DFT results

YAuOSe (P4/nmm) by DFT-r2SCAN -> computed min. direct gap (incl. SOC) 0.69 eV
Pt₈Al₂₁ (I4₁/a) by DFT-r2SCAN -> nearest-neighbour Pt–Al distance 2.54 angstrom
W₃Mo (Immm) by DFT-r2SCAN -> free-carrier plasma frequency 7.5 eV, r.m.s. band velocity at the Fermi level 0.91 ×10⁶ m/s, ω_log 20 meV, Allen–Dynes root-mean-square phonon frequency ω2 22 meV, λ⟨ω²⟩ 140 meV², energy below which phonons contribute 50% of the EPC constant λ 21 meV
NiSiTe (Pca2₁) by DFT-r2SCAN -> ⟨ωph⟩ 203 cm⁻¹, TD derived from the average phonon frequency 390 K, widest phononic band gap 32 cm⁻¹, zero-point vibrational energy 37.8 meV per atom, cv at 298 K 0.319 J/g·K
Mg₄TiN₄ (P1̄) by DFT-r2SCAN -> mean energy of the longitudinal polar phonons 80 meV
BaZnMnTe₃ (Cmcm) by r2SCAN+rVV10 and PBEsol+U -> high-frequency dielectric constant 9.02, vibrational part of the static dielectric constant 9.33, refractive index 3.00, birefringence Δn 0.187, reflectance in the transparent region below the gap 0.250, electronic contribution to the polarizability 31.2 Å³ per formula unit
Sr3Ga2P4 (C2/c), electrons by HSE06 with spin–orbit coupling -> maximum power factor divided by relaxation time at 300 K 17 ×10¹⁰ W/(m K² s), maximum power factor divided by relaxation time at 600 K 33 ×10¹⁰ W/(m K² s), maximum power factor divided by relaxation time at 900 K 44 ×10¹⁰ W/(m K² s)
HgBeTe2 (Pna21) by r2SCAN+rVV10 and r2SCAN -> Raman shift Δν̃ of the most intense peak 133 cm⁻¹, area percentage of the strongest Raman peak 21, absolute Raman scattering efficiency of the strongest line 3100 ×10⁻⁹ per cm per sr, Raman efficiency summed over all modes 14000 ×10⁻⁹ per cm per sr, mean ε∞ 9.19
CdIn2Se4 (I-42m) by DFT-r2SCAN -> dimensionless Fröhlich hole–LO-phonon coupling strength 0.98, electron Fröhlich coupling constant 0.46
Zn2SnGeAs4 (I-4) by DFT-r2SCAN -> cv at 298 K 0.301 J/g·K
Ti3W (Cmcm) by PBEsol with spin–orbit coupling -> phonon energy at which the cumulative resistivity at 77 K reaches 50% of its total 11 meV
AgH3C5O3S (P-1) by DFT-r2SCAN -> Frohlich constant for electrons 5.03, polaron binding energy E_pol (electron) 157 meV, hole polaron coupling constant (Froehlich alpha) 4.54, h⁺ polaron binding energy 137 meV, mean energy of the longitudinal polar phonons 29 meV
Rh (Fm-3m), at 600 K by DFT-r2SCAN -> median mean free path (MFP) of heat-conducting phonons 16 nm, thermal-conductivity-weighted median phonon group velocity 2.4 km/s, median lifetime of heat-carrying phonons 5.4 ps
LaCuMg₂S₄ (Cmcm) by DFT-r2SCAN (remark: has imaginary modes) -> min. phonon freq. (imag. as negative) -46 cm⁻¹, max. phonon frequency 377 cm⁻¹
MgSb₂S₄ (C2/m) by r2SCAN+rVV10 -> max. phonon frequency 360 cm⁻¹, highest Γ-point LO phonon wavenumber 360 cm⁻¹, ⟨ωph⟩ 194 cm⁻¹, TD derived from the average phonon frequency 371 K, widest phononic band gap 0 cm⁻¹, zero-point vibrational energy 36.0 meV per atom
Yb3PbO (Pm-3m) by r2SCAN with spin–orbit coupling (remark: The undoped crystal's own electrons and holes change the coefficient by 10 μV/K or more up to 10²¹ per cm³ at 300 K, up to 10²¹ at 600 K and up to 10²¹ at 900 K, and the second set's often at heavier doping and lower temperature too. Those values, of which some even have their sign reversed, hang on the overlap, and on giving electrons and holes the same relaxation time. r2SCAN can close a real gap; The holes are so heavy that they may hop rather than move in bands, which the calculation assumes) -> ni at 300 K 8.2e+20 cm⁻³, ni at 600 K 1.6e+21 cm⁻³, ni at 900 K 2.5e+21 cm⁻³